DFT results

With HSE06, we obtain for the (10-10) surface of Ti3Rh4Au (space group R-3m) (5.0 Å film) (remark: doubtful: it includes the strain energy of another functional's geometry) a surface energy of 2.02 J/m2.